First-principles data

[HSE06 on r2SCAN+rVV10 geometries] Pca2₁ Hf0.5Zr0.5O2 with Ga on 3.12% and P on 3.12% of the cation sites, stress-free, one quasi-random Hf15Zr15GaPO64 cell, uniform polarization reversal with the polar and spacer layers swapping roles (remark: another path to the same state is lower): theoretical bandgap energy (at the transition state) = 5.91 eV
[DFT (r2SCAN)] Ni2Si (Pnma), vacancy-assisted yttrium migration, on Ni's site, paired with a vacancy of Ni, axes b < a < c, rich limits set by the pure elements or spontaneous vacancies, ignoring other compounds (remark: this method missed its lab check; an upper bound; diffusion in real samples may be far faster): activation energy for diffusion including vacancy formation in the nickel-rich limit = 2.23 eV, activation energy for diffusion including vacancy formation in the silicon-rich limit = 1.44 eV
[PBEsol on r2SCAN geometries] TaC (Fm-3m), vacancy-assisted hafnium migration, on Ta's site, paired with a vacancy of Ta (remark: not checked against measurements): solute–vacancy binding energy (positive = attractive) = -0.03 eV
[DFT (r2SCAN)] antipolar orthorhombic (Pbca) HfO2 with Sc on 12.5% of the cation sites and compensating vacancies on 3.12% of the O sites, clamped to the polar phase's (111) plane at 0% biaxial strain, in its own lowest orientation, one quasi-random Hf28Sc4O62 cell (remark: not checked against measurements): film energy relative to the polar orthorhombic phase (Pca2_1) film = -8.0 meV per formula unit
[BEEF-vdW on rev-vdW-DF2 geometries] bare Cu(100), ordered monolayer of the carboxylic acid C12H25NO2 (R-COOH → RCOO* + ½ H2, R = 11-aminoundecyl), 5.26 molecules per nm², 2 per cell (remark: not checked against measurements): energy of reaction per attached molecule starting from the unfunctionalised substrate and the gas (negative if downhill) = -1.31 eV, φ (uncoated substrate) = 4.74 eV
[r2SCAN+rVV10] Nb2O5 with an amorphous structure, one H2O molecule, at one cell's lowest site, centred 2.54 Å from the nearest atom of the undisturbed glass, closest contact H to O 1.55 Å, at rest (remark: a learned potential made the glass; for the intact gas, which may also react with the glass): rigid-host harmonic ω_max of the guest = 3720 cm-1, 2nd highest harmonic eigenfrequency of the guest with the glass immobilised = 2770 cm-1, 3rd highest harmonic frequency from the guest-only partial Hessian = 1620 cm-1, 4th highest harmonic eigenfrequency of the guest with the glass immobilised = 920 cm-1, 5th highest harmonic eigenfrequency of the guest with the glass immobilised = 690 cm-1, 6th highest harmonic eigenfrequency of the guest with the glass immobilised = 410 cm-1
[r2SCAN + T-matrix and Boltzmann transport] alpha-Al2O3 (R-3c), interstitial P, charge -1, no free-carrier scattering, 1e20 defects/cm³, averaged over directions (remark: this method missed its lab check on dopants that give free carriers; the defect's scattering is probably a little low): thermal conductivity (lattice part, 200 K) = 37.7 W m-1 K-1, thermal conductivity (lattice part, 400 K) = 19.0 W m-1 K-1, thermal conductivity (lattice part, 600 K) = 13.6 W m-1 K-1
[DFT (r2SCAN)] Ti segregated at the Σ3 (112)[1-10] symmetric tilt grain boundary in fcc Rh, substituting for Rh 4.3 Å from the boundary plane, one solute atom per 0.71 nm² (remark: this method missed its lab check): ΔE_seg (bulk Rh substitutional reference, negative = exothermic segregation) = -0.10 eV